First-principles data

1. Ir3Nb (Pm-3m, cubic), substitutional Sb impurity at the Ir site (Sb_Ir), 1 out of 24: PET-OMAD-S (machine-learned potential) substitutional energy 1.67 eV
2. Al9Mg5 (R-3m, rhombohedral), substitutional Pb impurity at the Al site (Pb_Al) (site 1 of 3), 1 out of 36: HSE06 DOS within ~0.4 eV of EF 0.362 states/eV per atom
3. PdP2S6 (C2, monoclinic), ultrathin sheet, 2-layer-thick film: LDA (remark: doubtful) me* 0.64 m_0
4. IrRh3, (111) film, about 11 Å thick, with Sb for the outermost Ir: LDA work function 5.01 eV
5. Sn5STe4 (R-3m), (11-20) surface, 6.6 Å film: r2SCAN IP 4.39 eV
6. Rb4K2Fe2O5 (Cm), neutral O vacancy (site 2 of 3), 26-atom cell: r2SCAN mean outward NN displacement Δr around the defect 0.466 angstrom, largest displacement magnitude among host-lattice atoms 0.468 angstrom
7. Fe3Mn2 (C2/m, monoclinic): r2SCAN maximum site-projected spin moment 2.581 μ_B
8. Ru2Ni3Al5 (Cmmm), (100) surface, 4.1 Å film: HSE06 DOS within ~0.2 eV of EF 0.532 states/eV per atom
9. WTaS3Se, substitutional Cl impurity at the S site (Cl_S) (site 1 of 3) in a sheet, 1 out of 18: r2SCAN+SOC (remark: doubtful) work function 5.55 eV
10. ordered InAs0.125P0.25Sb0.625 (Cm, monoclinic): r2SCAN mean atomic volume 31.9 Å3/atom
11. Sr2NbO4 (I4/mmm), In substituting for Nb, 1 in 5: HSE06 (remark: doubtful: it includes the strain energy of another functional's geometry) substitutional energy 1.72 eV
12. Ta3B4 (Immm), Al substituting for B (9-fold site), 1 in 20: PBEsol DOS within ~0.4 eV of EF 0.281 states/eV per atom